Simulation summary

r2SCAN gives tetragonal Pd2Pt (I4/mmm) a ħω_p (intraband, unscreened) of 7.31 eV, a minimum principal-axis bare plasma energy ħω_p,min of 7.03 eV, a −Re(ε)/Im(ε) at a wavelength of 633 nm of 1.1, an α_s (opaque sample) of 22 %, a VLT (10 nm film) of 20 % and a width of the photon-energy range with hyperbolic dispersion of 0.00 eV.
r2SCAN gives orthorhombic Mg5Rh2Ag (Pbam) a ħω_p (intraband, unscreened) of 4.39 eV, a minimum principal-axis bare plasma energy ħω_p,min of 3.98 eV, an energy of the lowest plasmon mode of 12.82 eV, a −Re(ε)/Im(ε) at a wavelength of 633 nm of 0.23, an α_s (opaque sample) of 35 % and a VLT (10 nm film) of 31 %.
r2SCAN predicts that trigonal ThNiSiH (P3m1) has a ħω_p (intraband, unscreened) of 3.72 eV, a minimum principal-axis bare plasma energy ħω_p,min of 3.14 eV, an energy of the lowest plasmon mode of 15.10 eV, an α_s (opaque sample) of 51 %, a VLT (10 nm film) of 30 % and a width of the photon-energy range with hyperbolic dispersion of 0.00 eV.
r2SCAN gives Nb6RuAl (Pm-3) a ħω_p (intraband, unscreened) of 3.49 eV, an energy of the lowest plasmon mode of 20.92 eV, a −Re(ε)/Im(ε) at a wavelength of 633 nm of 0.42, an α_s (opaque sample) of 32 %, a VLT (10 nm film) of 13 % and an average interband ε₂ between 800 and 2500 nm of 71.
r2SCAN+rVV10 predicts that trigonal La3Se2S (P-3m1) has a ħω_p (intraband, unscreened) of 4.89 eV, an energy of the lowest plasmon mode of 11.58 eV, a −Re(ε)/Im(ε) at a wavelength of 633 nm of 0.90, an α_s (opaque sample) of 41 %, a VLT (10 nm film) of 73 % and a width of the photon-energy range with hyperbolic dispersion of 0.00 eV.
r2SCAN predicts that hexagonal Zr3Ir2AuAl3 (P-62m) has a ħω_p (intraband, unscreened) of 3.46 eV, a minimum principal-axis bare plasma energy ħω_p,min of 0.97 eV, an energy of the lowest plasmon mode of 16.48 eV, an α_s (opaque sample) of 43 %, a VLT (10 nm film) of 17 % and a width of the photon-energy range with hyperbolic dispersion of 0.51 eV.
r2SCAN+rVV10 gives monoclinic Ba2YIn2Bi4 (C2/m) a ħω_p (intraband, unscreened) of 2.76 eV, a minimum principal-axis bare plasma energy ħω_p,min of 1.74 eV, an energy of the lowest plasmon mode of 10.49 eV, an α_s (opaque sample) of 55 %, a VLT (10 nm film) of 29 % and a width of the photon-energy range with hyperbolic dispersion of 0.00 eV.
r2SCAN gives Sr3Pd2Zn3 (Cmcm) a ħω_p (intraband, unscreened) of 3.18 eV, a minimum principal-axis bare plasma energy ħω_p,min of 2.31 eV, an energy of the lowest plasmon mode of 6.46 eV, a −Re(ε)/Im(ε) at a wavelength of 633 nm of 0.52, an α_s (opaque sample) of 35 % and a VLT (10 nm film) of 34 %.
r2SCAN gives hexagonal Pt6Ge2Si (P-62m) a ħω_p (intraband, unscreened) of 4.00 eV, a minimum principal-axis bare plasma energy ħω_p,min of 3.71 eV, an energy of the lowest plasmon mode of 15.67 eV, an α_s (opaque sample) of 45 %, a VLT (10 nm film) of 14 % and a width of the photon-energy range with hyperbolic dispersion of 0.11 eV.
r2SCAN gives tetragonal TbRu2Ge2 (I4/mmm) a ħω_p (intraband, unscreened) of 4.41 eV, a minimum principal-axis bare plasma energy ħω_p,min of 3.79 eV, an energy of the lowest plasmon mode of 15.40 eV, an α_s (opaque sample) of 50 %, a VLT (10 nm film) of 30 % and a width of the photon-energy range with hyperbolic dispersion of 0.00 eV.
r2SCAN predicts that MgZrRh (Pnma) has a ħω_p (intraband, unscreened) of 3.42 eV, a minimum principal-axis bare plasma energy ħω_p,min of 2.64 eV, an energy of the lowest plasmon mode of 13.46 eV, an α_s (opaque sample) of 40 %, a VLT (10 nm film) of 23 % and a width of the photon-energy range with hyperbolic dispersion of 0.00 eV.
r2SCAN predicts that rhombohedral CaMg2Pd2As2 (R-3m) has a ħω_p (intraband, unscreened) of 3.50 eV, a minimum principal-axis bare plasma energy ħω_p,min of 3.41 eV, an energy of the lowest plasmon mode of 14.22 eV, an α_s (opaque sample) of 58 %, a VLT (10 nm film) of 42 % and a width of the photon-energy range with hyperbolic dispersion of 0.00 eV.
r2SCAN gives hexagonal TiCr (P6_3/mmc) a ħω_p (intraband, unscreened) of 0.99 eV, an energy of the lowest plasmon mode of 10.67 eV, an α_s (opaque sample) of 41 %, a VLT (10 nm film) of 16 % and an average interband ε₂ between 800 and 2500 nm of 53.
r2SCAN predicts that rhombohedral La2Au15Sn2 (R-3m) has a ħω_p (intraband, unscreened) of 3.81 eV, a minimum principal-axis bare plasma energy ħω_p,min of 3.24 eV, a −Re(ε)/Im(ε) at a wavelength of 633 nm of 0.44, an α_s (opaque sample) of 35 %, a VLT (10 nm film) of 32 % and a width of the photon-energy range with hyperbolic dispersion of 0.00 eV.
r2SCAN predicts that monoclinic Y2AgZn2 (C2/m) has a ħω_p (intraband, unscreened) of 2.79 eV, a minimum principal-axis bare plasma energy ħω_p,min of 2.27 eV, an energy of the lowest plasmon mode of 12.24 eV, a −Re(ε)/Im(ε) at a wavelength of 633 nm of 0.76, an α_s (opaque sample) of 36 % and a VLT (10 nm film) of 38 %.
r2SCAN predicts that orthorhombic Ag3Au5 (Cmmm) has a ħω_p (intraband, unscreened) of 8.04 eV, a minimum principal-axis bare plasma energy ħω_p,min of 7.96 eV, a −Re(ε)/Im(ε) at a wavelength of 633 nm of 6.4, an α_s (opaque sample) of 17 %, a VLT (10 nm film) of 64 % and a width of the photon-energy range with hyperbolic dispersion of 0.00 eV.
r2SCAN predicts that orthorhombic Mn5Ir (Cmmm) has a ħω_p (intraband, unscreened) of 3.36 eV, a minimum principal-axis bare plasma energy ħω_p,min of 2.36 eV, an energy of the lowest plasmon mode of 12.80 eV, an α_s (opaque sample) of 45 %, a VLT (10 nm film) of 17 % and a width of the photon-energy range with hyperbolic dispersion of 0.00 eV.
r2SCAN predicts that Ba2Pt4Zn3Sn (P-4m2) has a ħω_p (intraband, unscreened) of 4.35 eV, a minimum principal-axis bare plasma energy ħω_p,min of 2.41 eV, an energy of the lowest plasmon mode of 11.59 eV, a −Re(ε)/Im(ε) at a wavelength of 633 nm of 0.56, an α_s (opaque sample) of 38 % and a VLT (10 nm film) of 35 %.
r2SCAN predicts that HfCo6P4 (P-6m2) has a ħω_p (intraband, unscreened) of 2.22 eV, a minimum principal-axis bare plasma energy ħω_p,min of 2.00 eV, an energy of the lowest plasmon mode of 22.22 eV, an α_s (opaque sample) of 49 %, a VLT (10 nm film) of 22 % and a width of the photon-energy range with hyperbolic dispersion of 0.00 eV.
r2SCAN predicts that Gd3Rh2Ag (P4/mmm) has a ħω_p (intraband, unscreened) of 4.65 eV, a minimum principal-axis bare plasma energy ħω_p,min of 4.09 eV, an energy of the lowest plasmon mode of 11.45 eV, a −Re(ε)/Im(ε) at a wavelength of 633 nm of 0.25, an α_s (opaque sample) of 43 % and a VLT (10 nm film) of 37 %.
r2SCAN gives orthorhombic SrMg2In3 (Cmcm) a ħω_p (intraband, unscreened) of 3.64 eV, a minimum principal-axis bare plasma energy ħω_p,min of 3.30 eV, an energy of the lowest plasmon mode of 10.97 eV, a −Re(ε)/Im(ε) at a wavelength of 633 nm of 0.46, an α_s (opaque sample) of 33 % and a VLT (10 nm film) of 16 %.
r2SCAN predicts that tetragonal Au8In (I4/mmm) has a ħω_p (intraband, unscreened) of 7.88 eV, a minimum principal-axis bare plasma energy ħω_p,min of 7.73 eV, a −Re(ε)/Im(ε) at a wavelength of 633 nm of 3.4, an α_s (opaque sample) of 20 %, a VLT (10 nm film) of 51 % and a width of the photon-energy range with hyperbolic dispersion of 0.00 eV.
r2SCAN gives monoclinic Nb2PdSn (P2_1/m) a ħω_p (intraband, unscreened) of 4.21 eV, a minimum principal-axis bare plasma energy ħω_p,min of 2.50 eV, an energy of the lowest plasmon mode of 15.80 eV, a −Re(ε)/Im(ε) at a wavelength of 633 nm of 0.12, an α_s (opaque sample) of 37 % and a VLT (10 nm film) of 19 %.
r2SCAN gives HfTi4Al (Cmmm) a ħω_p (intraband, unscreened) of 2.62 eV, a minimum principal-axis bare plasma energy ħω_p,min of 2.49 eV, an energy of the lowest plasmon mode of 17.03 eV, a −Re(ε)/Im(ε) at a wavelength of 633 nm of 0.14, an α_s (opaque sample) of 39 % and a VLT (10 nm film) of 21 %.